First-principles data

| Formula | Space group | System | Functional | Result |
|---|---|---|---|---|
| Pb5SnS4Se2 | C2/m | -3% uniaxial strain along [010] | PET-OMAD-S (machine-learned potential) | ΔE vs. the undeformed cell 2.923 meV per atom; σ (uniaxial, tension positive) -1.160 GPa |
| chalcopyrite cadmium germanium diarsenide | - | -0.75% equibiaxial strain in (001) | MACE-MPA-0 (machine-learned potential) | ΔE vs. the undeformed cell 0.579 meV per atom; average in-plane stress (tensile positive) -0.469 GPa |
| InAl2BP4 | P3m1 | -0.75% uniaxial strain along [0001] | PET-OMAD-S (machine-learned potential) | ΔE vs. the undeformed cell 0.605 meV per atom; σ (uniaxial, tension positive) -1.351 GPa |
| GaAlP2 | P-4m2 | -0.75% uniaxial strain along [001] | LDA | ΔE vs. the undeformed cell 0.334 meV per atom; σ (uniaxial, tension positive) -0.672 GPa |
| titanium tantalum carbide TiTaC2 | R-3m | shear strain of +3.6% between the [11-20] and [0001] directions | SevenNet-l3i5 (machine-learned potential) | ΔE vs. the undeformed cell 8.673 meV per atom; shear stress τ 7.196 GPa |
| silicon(IV) oxide (SiO2) | Pna2_1 | +2.4% [010] uniaxial strain | Vashishta (force field) | ΔE vs. the undeformed cell 0.892 meV per atom; σ (uniaxial, tension positive) 0.845 GPa |
| barium strontium niobium oxide BaSrNb2O6 | Fm-3m | -1.5% equibiaxial strain in (001) | MACE-MPA-0 (machine-learned potential) | ΔE vs. the undeformed cell 7.109 meV per atom; average in-plane stress (tensile positive) -5.675 GPa |
| dimolybdenum nitride (Mo2N) | R-3m | uniaxially strained by +1.5% along [0001], zero transverse strain | MACE-MPA-0 (machine-learned potential) | ΔE vs. the undeformed cell 4.064 meV per atom; σ (uniaxial, tension positive) 7.180 GPa |